When dissolved Au in TiRu (space group Pm-3m) (rich limits set by the pure elements or spontaneous vacancies, ignoring other compounds) is calculated with PBEsol on r2SCAN geometries (remark: the same calculation in r2SCAN missed its lab check; this route is in doubt), the equilibrium activation energy of diffusion by Ru vacancies, from its most stable site (Ru-rich) is 7.28 eV and the equilibrium activation energy of diffusion by Ru vacancies, from its most stable site (Ti-rich) is 5.00 eV.